crystal; space group; method; calculated least direct gap [eV]
HgZn3Te4; Pmn21; hybrid DFT (HSE06); 1.65